| crystal | symmetry | case | functional | density of states within about 0.4 eV of the Fermi level [states/eV per atom] | spin polarisation near the Fermi level [%] | largest spin moment on one atom [μB] |
|---|---|---|---|---|---|---|
| Fe5Ni6Al | Immm | -0.75% uniaxial strain along [001] | r²SCAN | 0.583 | -48.09 | 2.938 |